Cl1 O3 Se1 Tb1 (Pnma)
functional: r2SCAN
ion-clamped dielectric constant: 3.19
ionic part of the relative permittivity: 5.19
refractive index n: 1.79
birefringence magnitude: 0.101
optical reflectivity at photon energies below Eg: 0.079
electronic contribution to the polarizability: 11.3 Å³ per formula unit

NaMg2(SeO3)2(OH) (Pnma)
functional: r2SCAN
ion-clamped dielectric constant: 2.78
ionic part of the relative permittivity: 3.10
refractive index n: 1.67
birefringence magnitude: 0.058
optical reflectivity at photon energies below Eg: 0.063
electronic contribution to the polarizability: 14.7 Å³ per formula unit